Simulation summary

* barium aluminum silicide BaAl₃Si (I4mm): r2SCAN net spin moment 0.0 Bohr magnetons per atom
* lithium cobalt chromium oxide LiCoCrO₄ (Imma): HSE06 net spin moment 0.3 Bohr magnetons per atom
* alpha-TeO₂ (P4₁2₁2): r2SCAN net spin moment 0.0 Bohr magnetons per atom
* CrRh₄ intermetallic (I4/m): r2SCAN net spin moment 0.4 Bohr magnetons per atom
* palladium niobium sulfide PdNb₃S₆ (P6₃22): r2SCAN (remark: the magnetic order is undecided) net spin moment 0.0 Bohr magnetons per atom
* potassium mercury tin sulfide K₂HgSnS₄ (I4̄2m): r2SCAN net spin moment 0.0 Bohr magnetons per atom
* LaPd₂GeSb (P4/nmm): r2SCAN net spin moment 0.0 Bohr magnetons per atom
* Ba₃Ga₂Al₃ intermetallic (P6₃/mmc): r2SCAN net spin moment 0.0 Bohr magnetons per atom
* rubidium sodium zinc oxide RbNaZn₃O₄ (Cm): r2SCAN net spin moment 0.0 Bohr magnetons per atom
* SrZnSn₂ intermetallic (Cmcm): r2SCAN net spin moment 0.0 Bohr magnetons per atom
* Nb₂FeCo₃ intermetallic (P6₃/mmc): r2SCAN net spin moment 0.0 Bohr magnetons per atom
* cubic K₂Sn₂O₃: r2SCAN net spin moment 0.0 Bohr magnetons per atom